Simulation summary

ordered Hf0.5Zr0.5O2 [Pc], scandium-hydrogen pair (Sc_{Hf}–H_{i}), polar orthorhombic phase, Hf and Zr in alternate (001) planes, charge -1, spin 1/2, about C1 symmetry, nucleus: Sc with 7 O at 2.10 to 2.32 Å and 1 H at 2.36 Å, part of the defect, 3.77 Å from the atom with the most spin by HSE06 (remark: transition-metal guests' couplings missed their lab check; this charge is never the stable one) -> isotropic component of the ⁴⁵Sc hyperfine interaction -3.33 MHz, b(⁴⁵Sc) (where A∥ = a + 2b) -0.48 MHz
monoclinic HfO2, nitrogen-scandium pair (N_{O}–Sc_{Hf}), charge +1, spin 1/2, on the O site with 3 Hf at a mean 2.08 Å, about C1 symmetry, nucleus: Sc with 6 O at 2.05 to 2.26 Å and 1 N at 2.13 Å, part of the defect, 2.13 Å from the atom with the most spin by PBEsol on HSE06 geometries (remark: transition-metal guests' couplings missed their lab check) -> isotropic component of the ⁴⁵Sc hyperfine interaction -3.56 MHz, b(⁴⁵Sc) (where A∥ = a + 2b) 1.61 MHz